DFT-r2SCAN predicts that an O atom (bonded to 1 In, 1 Ga and 2 Zn; to 1 In, 1 Ga and 1 Zn without the defect; 3.62 Å from the defect) at interstitial H (charge +1; as a hydroxyl; nearest metals Ga at 2.4 Å, Zn at 2.6 Å, Ga at 2.6 Å, Ga at 3.1 Å and Zn at 3.1 Å) in amorphous InGaZnO4 (a-InGaZnO4) (remark: such values missed their lab check; a learned potential made the glass) has a ¹⁷O quadrupole coupling C_Q (eQV_zz/h) of -3.14 MHz and an EFG tensor asymmetry of 0.53.